## BiCsHgS3 in Cmcm
HSEsol results
calculated band gap: 1.94 eV

## BaLa4O15Ti4 in P-3c1
r²SCAN results
net moment: 0.00 μB/atom

## MoTa in Cmmm
the bands' velocities (r²SCAN, with PBEsol's spin-orbit correction) results
plasma energy in r2SCAN, with any correction for spin-orbit coupling: 6.33 eV

## BHfInIr6 in F-43m
r²SCAN results
volume: 14.5 Å³/atom

## V2O5 in P21/m, temperature: 300
Boltzmann equation in PET-MAD, on a structure that the potential relaxed and DFT didn't results
free path beyond which half of the heat is carried at 300 K by the Boltzmann equation in a learned potential: 8.4 nm

## Cl2MgP2Si2 in R3m
r²SCAN+rVV10 results
bulk modulus: 34 GPa

## ZrAlAs in P4/nmm
r²SCAN results
density: 5.66 g/cm³
energy above competing phases: 241 meV/atom
cohesive energy: 4.75 eV/atom
states at Fermi level: 0.48 per eV per atom

## Al2Fe3Si3 in P-4n2
r²SCAN results
largest atomic moment: 1.19 μB
magnetisation: 0.00 T

## Pt2Te13 in P21/m, wavelength: 633, thickness: 10
r²SCAN, for the best-conducting or the mean polarisation results
energy of the lowest plasmon for the best-conducting or the mean polarisation: 17.16 eV

## BC2P in I-42d, temperature: 300, grain: 20
Boltzmann equation in r²SCAN results
mean lattice thermal conductivity at 300 K by the Boltzmann equation in r2SCAN: 394.52 W/(m K)
lattice thermal conductivity in its worst direction at 300 K by the Boltzmann equation in r2SCAN: 387.58 W/(m K)
ratio of the best direction's lattice thermal conductivity to the worst's at 300 K by the Boltzmann equation in r2SCAN: 1.05
mean width of the phonons, as a share of their frequency, at 300 K by the Boltzmann equation in r2SCAN: 0.08 %
share of the lattice thermal conductivity that is tunnelling between modes at 300 K by the Boltzmann equation in r2SCAN: 0.13 %
mean lattice thermal conductivity in r2SCAN at 300 K in grains of 20 nm: 27.8 W/(m K)

## N7Zr8 in Fm-3m, spin-orbit: if heavy
isotropic Eliashberg theory in r²SCAN results
superconducting temperature by isotropic Eliashberg theory: 8.7 K

## PdH in Pbam
linear response in r²SCAN results
electron-phonon coupling λ: 0.35